WC gives barium strontium oxide (Ba2Sr2O3) (space group Cmm2, #35) (remark: doubtful: it includes the strain energy of another functional's geometry) a mixing energy relative to Ba4O3 and Sr4O3 in the P-43m structure of 9.066 meV/atom.